Calculations on the rubidium protactinium oxide Rb2PaO4 [I4/mmm, no. 139] with r2SCAN yield a formation energy of -2.66 eV/atom.
Calculations on the tantalum germanide TaGe [P2_13, no. 198] with r2SCAN yield a formation energy of -0.32 eV/atom.
Calculations on Y2Pd3ZnSi4 [P-4m2] with r2SCAN yield a formation energy of -0.83 eV/atom.
With r2SCAN+rVV10, we obtain for C6H12O4 [P2/c, no. 13] a formation energy of -0.26 eV/atom.
Calculations on BaSrSn [P-62m] with r2SCAN yield a formation energy of -0.76 eV/atom.
Calculations on C8H14Cl2N10 [P-1, no. 2] with r2SCAN+rVV10 yield a formation energy of -0.12 eV/atom.
With r2SCAN+rVV10, we obtain for C14H20N6NiS4 [P-1, no. 2] a formation energy of -0.02 eV/atom.
Calculations on the nickel scandium bromide NiSc6Br10 [P-1, no. 2] with r2SCAN+rVV10 yield a formation energy of -1.68 eV/atom.
Calculations on La3AsO3 [R-3, no. 148] with r2SCAN yield a formation energy of -3.07 eV/atom.
With r2SCAN, we obtain for Hf2TiAu intermetallic [P4/mmm, no. 123] a formation energy of -0.28 eV/atom.
Calculations on LiPSe2 [Cc, no. 9] with r2SCAN yield a formation energy of -0.60 eV/atom.
With r2SCAN, we obtain for MgBe13 intermetallic [Fm-3c, no. 226] a formation energy of 0.00 eV/atom.
Calculations on Li2V(CO3)(PO4) [P21] with r2SCAN+U yield a formation energy of -2.33 eV/atom.
With r2SCAN, we obtain for LaYO2CN2 [P3m1, no. 156] a formation energy of -2.33 eV/atom.
With r2SCAN+rVV10, we obtain for C24H14F12N4O8Rh2 [P-1, no. 2] a formation energy of -0.65 eV/atom.
With r2SCAN, we obtain for SrPdAl6 [P4/mmm] a formation energy of -0.42 eV/atom.
Calculations on Cs3KAu2Sb2 [Pm] with r2SCAN+rVV10 yield a formation energy of -0.60 eV/atom.
With r2SCAN+rVV10, we obtain for TaCs2SeBr5 [I4mm, no. 107] a formation energy of -1.53 eV/atom.
Calculations on Y8SiTe4Se3 [R-3m, no. 166] with r2SCAN+rVV10 yield a formation energy of -1.73 eV/atom.
With r2SCAN, we obtain for Fe2Ge3 [P-4c2] a formation energy of 0.10 eV/atom.
With r2SCAN, we obtain for Ca5Mg4 [C2/m] a formation energy of -0.04 eV/atom.
With r2SCAN, we obtain for the thallium bismuth vanadium oxide TlBi3V2O10 [P1, no. 1] a formation energy of -1.87 eV/atom.
Calculations on C8H10Br3NO8Pb [P-1] with r2SCAN+rVV10 yield a formation energy of -0.66 eV/atom.
With r2SCAN, we obtain for MnFe2Ni9 intermetallic [P4/mmm, no. 123] a formation energy of -0.16 eV/atom.